When the recoil ejection of SiF from the surface of Si(110) with one Si-H bond per outermost atom, of which 9.6 per nm² are converted to Si-F (single trajectory, recoil energy 8.71 eV, whole SiF group kicked along the outward surface normal, 3 Si–Si bonds to the surface, group's Si atom 1.34 Å below the topmost atom, 1.25 nm² cell, 0 K) is calculated with r²SCAN molecular dynamics, the kinetic energy of the SiF along the normal (at 8.89 fs) is 7.81 eV, the kinetic energy of the SiF along the normal (at 18.4 fs) is 6.02 eV, the kinetic energy of the SiF along the normal (at 29.08 fs) is 4.24 eV, the kinetic energy of the SiF along the normal (at 42.29 fs) is 2.87 eV, the kinetic energy of the SiF along the normal (at 58.42 fs) is 1.78 eV and the kinetic energy of the SiF along the normal (at 80.29 fs) is 0.93 eV.